A vanadium vacancy (Vac_V) in maricite-type AgMgVO4 was studied in r2SCAN with HSE06 band edges (remark: further charges may be stable), where its emission FWHM at 300 K for electron capture in charge state -1 equals 0.41 eV.
A (10-10) slab of V2CAs MAX phase (terminated by As (out of V2As) over 2 V (out of V2As) and 2 C) was studied in DFT (r2SCAN), where its specific surface energy equals 1.60 J m⁻².
Within DFT (r2SCAN), a (001) slab of CaGa2S4 (space group Fddd, No. 70) (terminated by a half layer of Ca over S, from the bulk band edges) is found to have an ionization energy of 5.09 eV.
A tin vacancy (V_Sn) in MgIn2SnAs4 (space group I-42m, No. 121) was studied in r2SCAN+rVV10 with HSE06 band edges, where its (2+/0) transition level above the valence band equals 0.39 eV and its (2+/0) transition level below the conduction band equals 0.53 eV.
A random alloy of Cu0.9Ag0.1GaTe2 (space group I-42d) was studied in hybrid DFT (HSE06), where its bandgap to the lowest conduction state at the zone-edge wave vector (0.5, 0.5, 0) equals 1.54 eV and its bandgap to the lowest conduction state at the zone-edge wave vector (0, 0, 1) equals 1.75 eV.
Magnesium on the gallium site (Mg_Ga) in Ca6GaN5 (space group P63/mcm, No. 193) was studied in hybrid DFT (HSE06) (remark: further charges may be stable), where its (0/-) acceptor level above the valence band equals 0.52 eV and its (0/-) acceptor level below the conduction band equals 1.11 eV.
Within DFT (r2SCAN), the (110) surface of marcasite-type RuP2 (space group Pnnm) (ending in P over P and 2 Ru, from the bulk band edges) is found to have an ionization energy of 5.67 eV.
Interstitial O in Sr3WO6 (space group R-3) was studied in r2SCAN with HSE06 band edges, where its number of singly occupied orbitals in the +2 charge state equals 0.00, its number of singly occupied orbitals in the +1 charge state equals 1, its number of singly occupied orbitals in the 0 charge state equals 0.00 and its number of singly occupied orbitals in the -2 charge state equals 0.00.
Within r2SCAN with HSE06 band edges, a rubidium vacancy (V_Rb) in RbZn2(HPO4)(PO4) (space group P-1, No. 2) (remark: further charges may be stable) is found to have a (0/-) acceptor level above the valence band of 1.63 eV and a (0/-) acceptor level below the conduction band of 4.33 eV.
Within hybrid DFT (HSE06), the (131) surface of Mg2TaN3 (space group C2/m) (ending in Mg2TaN3 over Mg2TaN3, from the bulk band edges) is found to have an ionization energy of 4.90 eV.
The hydrogen–vacancy complex (H_i–V_N) in zinc-blende BN was studied in PBE0 (remark: v_N–H_i can rearrange into a lower defect), where its (+/0) donor level above the valence band equals 3.77 eV.
Within r2SCAN+rVV10, BiSb7Te12 (space group C2/m) is found to have a formation energy from the elements of -0.15 eV atom⁻¹.